gas-phase dissociative electron attachment e⁻ + ZnF(acac) → Zn(acac) + F⁻, acac: acetylacetonato by B2GP-PLYP-D3(BJ)//ωB97X-D3(BJ) (remark: not checked against measurements) => thermochemical onset at 0 K 1.94 eV
chlorinated monoclinic HfO2(-111), with 2.3 terminal Cl and 6.9 bridging Cl per nm², surface Hf atom (bonded to 6 O and Cl; 2.9 Å below the surface's top heavy atom; one of 3 alike) by r2SCAN on r2SCAN+rVV10 geometries => ground-state Bader charge of Hf 2.62 e, q_Bader(Hf) with the core hole (hole charge included) 2.73 e